First-principles data

| crystal | symmetry | case | theory | remark | result |
|---|---|---|---|---|---|
| CrB-type YGe | Cmcm | at the r2SCAN equilibrium geometry, lattice constants ordered c < a < b | r²SCAN | - | ρλ along the a axis at constant λ 70.9 ×10⁻¹⁶ Ω m²; ρ₀λ product along b (constant mean free path approximation) 34.4 ×10⁻¹⁶ Ω m²; resistivity–mean free path product for transport along c, constant-λ approximation 8.34 ×10⁻¹⁶ Ω m²; resistivity × mean free path (constant MFP, based on direction-averaged conductivity) 18.4 ×10⁻¹⁶ Ω m² |
| MgAl2O4 spinel | Fd-3m | interstitial Cr | HSE | a lower state may be missing; this method missed its lab check on levels | zero-phonon line for hole capture in charge state +2 3.71 eV; reorganization energy for hole capture by the q = +2 defect 2.17 eV; average phonon energy for hole capture in charge state +2 72 meV; ΔEb (classical, nonradiative hole capture, q = +2) 0.27 eV; emission maximum assuming radiative hole capture by a center of charge +2 1.54 eV; free-to-bound emission linewidth at 300 K (hole capture in charge state +2) 0.99 eV |
| decomposition of adsorbed RuO3(OH) to adsorbed RuO3 and adsorbed OH on the Ru(10-15) surface | - | - | harmonic transition-state theory on r2SCAN+rVV10//rev-vdW-DF2 | the same calculation in rev-vdW-DF2 missed its lab check on barriers | base-10 logarithm of the forward reaction rate constant in s⁻¹ at 200 °C 10.3; base-10 logarithm of the forward reaction rate constant in s⁻¹ at 300 °C 10.8; base-10 logarithm of the forward reaction rate constant in s⁻¹ at 400 °C 11.2; log10 of the backward rate constant in site⁻¹ s⁻¹ at 300 °C and unit coverages 4.4 |
| HfSiO4 | I41/amd | vacancy of O, net spin 1 μB at charge -1 and 0 μB at charge -2 | HISS + one-dimensional multiphonon theory with HSE06 coupling | one charge is never the lowest (negative U); the spin is unsure; a lower electronic state was found; the repulsion is overstated; such values missed their lab check badly, and real capture can be far faster | electron capture cross section by direct multiphonon emission at 300 K for the defect in charge state -1 9.7e-19 cm² |
| MoO2F2* + B* → MoO2F* + BF* on Mo(110) predosed to 23.2 B per nm² | - | slab cell with a surface area of 1.12 nm² | rev-vdW-DF2 | this method missed its lab check on clean surfaces' barriers | activation barrier with respect to the separately adsorbed reactants 0.50 eV |
| RhAl | Pm-3m | F migration by the interstitial mechanism, at the highest saddle for diffusion in three dimensions, F next to 3 Al and 2 Rh | r²SCAN | - | d_min(F-Al) 1.77 Å; d_min(F-Rh) 2.06 Å; distance from F to the nearest ideal Al lattice site 1.50 Å; F hop length 2.11 Å |
| gaseous SnMeI | - | name: iodo(methyl)tin | binary-encounter-Bethe (BEB) theory on Hartree-Fock orbitals with an ωB97M-V threshold | not checked against measurements | maximum total EI cross section 13.0 Å²; peak position of the electron-impact ionization cross section 54 eV |
| the reaction cyclo[CH(SiH2)CHCHCHCH]* → cyclo[CH(SiH)CHCHCHCH]* + H* on Si-terminated IrSi(011) (axes b < a < c) | - | - | harmonic transition-state theory on r2SCAN+rVV10//rev-vdW-DF2 | the same calculation in rev-vdW-DF2 missed its lab check on barriers | base-10 logarithm of the forward reaction rate constant in s⁻¹ at 200 °C 11.3; base-10 logarithm of the forward reaction rate constant in s⁻¹ at 300 °C 11.7; base-10 logarithm of the forward reaction rate constant in s⁻¹ at 400 °C 12.0; log10 of the backward rate constant in site⁻¹ s⁻¹ at 300 °C and unit coverages 10.4 |